Computed values

| Compound | Symmetry | Method | ΔHf [eV atom⁻¹] |
|---|---|---|---|
| ordered AlSb0.5P0.5 | I-42d, #122 | r²SCAN+rVV10 | -0.45 |
| InGe2TaO8 | I-4m2, #119 | r2SCAN | -2.13 |